Formula  Method  Remark  Dissociation energy at 0 K [eV]
gas-phase dissociation Hf(NEt2)4 → Hf(NEt2)3 + NEt2  ωB97M-V//ωB97X-D3(BJ)  not checked against measurements  4.18